Computed values

Within PBE+D3(BJ), paraguanajuatite (dibismuth triselenide) is found to have an a-axis length of 4.141 Å, a lattice constant c of 28.37 Å, a density of 7.743 g/cm^3, a nearest-neighbor distance averaged over all atoms of 2.903 Å and a mean interlayer distance of 9.455 Å. Experimentally, it has a = 4.143, c = 28.676 Å (tetradymite, 298 K) and a density of 7.68 g/cm³ (paraguanajuatite, single crystal).

Within DFT-PBEsol, monoclinic B3N2P (Cm) is found to have an a-axis length of 10.18 Å, a b of 2.760 Å and a lattice constant c of 6.764 Å.

Within r²SCAN+D3(BJ), orthorhombic NbWS4 (Pmma) is found to have an a-axis length of 12.19 Å, a b of 3.254 Å, a lattice constant c of 5.650 Å, a density of 6.000 g/cm^3, a nearest-neighbor distance averaged over all atoms of 2.417 Å and a mean interlayer distance of 6.096 Å.

Within DFT-PBE, In substituting for Hf in Ba2HfZrO6 (P4/mmm) (1 in 4) is found to have an a-axis length of 4.233 Å, a lattice constant c of 8.467 Å, an avg. dopant–NN distance (6 neighbors) of 2.184 Å and a change in cell volume per atom of 1.051 %.

The point defect Ge_{Sb} in PbSb2O6-type calcium metaantimonate (1/16 substitution) was studied in DFT-r2SCAN, where its a-axis length equals 5.242 Å, its lattice constant c equals 5.026 Å, its avg. dopant–NN distance (6 neighbors) equals 1.906 Å and its change in cell volume per atom equals -0.694 %.

trigonal Cd5HgZn2Se8 (P3m1) was studied in DFT-PBE, where its a-axis length equals 4.302 Å and its lattice constant c equals 28.33 Å.

triclinic HfZr5N6 (P-1) was studied in DFT-PBEsol, where its a-axis length equals 3.211 Å, its b equals 5.568 Å and its lattice constant c equals 8.496 Å.

Within PBE+D3(BJ), monoclinic ordered In0.75Ga0.25Se (Pm) is found to have an a-axis length of 6.870 Å, a b of 3.960 Å, a lattice constant c of 8.517 Å and a lattice angle β of the conventional cell of 105.8 °.

The point defect S_{I} in γ-copper monoiodide (1/16 substitution) was studied in DFT-r2SCAN, where its a-axis length equals 5.968 Å, its avg. dopant–NN distance (4 neighbors) equals 2.196 Å and its change in cell volume per atom equals -2.491 %.

Within DFT-PBEsol, the point defect Ge_{Al} in orthorhombic PbAl2O4 (lead aluminate) (Ama2) (1/12 substitution) is found to have an a-axis length of 8.511 Å, a b of 9.222 Å, a lattice constant c of 5.081 Å, an avg. dopant–NN distance (4 neighbors) of 1.771 Å and a change in cell volume per atom of 0.417 %.

monoclinic In3Ga4AlP8 (Pm) was studied in DFT-PBE, where its a-axis length equals 6.964 Å, its b equals 4.008 Å and its lattice constant c equals 13.29 Å.

The point defect Sn_{Ga} in tetragonal Ag2InGaTe4 (I-4) (1/5 substitution) was studied in DFT-r2SCAN, where its a-axis length equals 6.458 Å, its lattice constant c equals 12.64 Å, its avg. dopant–NN distance (4 neighbors) equals 2.905 Å and its change in cell volume per atom equals 1.789 %.